Calculated properties

## Zr2Ta4Sn3C3 (C2/c, No. 15)
DFT-r2SCAN results
mean Bader atomic volume of zirconium: 13.4 Å3
mean Bader atomic volume of tantalum: 14.4 Å3
mean Bader atomic volume of tin: 24.7 Å3
mean Bader atomic volume of carbon: 12.3 Å3

## Sc3RuZn8 (R3m, No. 160)
DFT-r2SCAN results
mean Bader atomic volume of scandium: 11.7 Å3
mean Bader atomic volume of ruthenium: 21.5 Å3
mean Bader atomic volume of zinc: 16.1 Å3

## C12H11NO3S2 (P21)
r2SCAN+rVV10 results
mean Bader atomic volume of carbon: 9.7 Å3
mean Bader atomic volume of hydrogen: 6.8 Å3
mean Bader atomic volume of oxygen: 15.0 Å3
mean Bader atomic volume of nitrogen: 9.1 Å3
mean Bader atomic volume of sulfur: 29.4 Å3

## orthorhombic MnAl6
DFT-r2SCAN results
mean Bader atomic volume of manganese: 28.4 Å3
mean Bader atomic volume of aluminum: 13.0 Å3